Simulation summary

With DFT (PBEsol), we obtain for Ge2 Si2 Ta1 Ti1 in F222 (uniaxial strain ∥ [100]: -1.5%) a density of states N(E) averaged over approximately EF ± 0.2 eV of 0.279 states/eV per atom, a strain energy Es of 3.555 meV atom⁻¹ and a uniaxial stress (tension positive) of -4.964 GPa.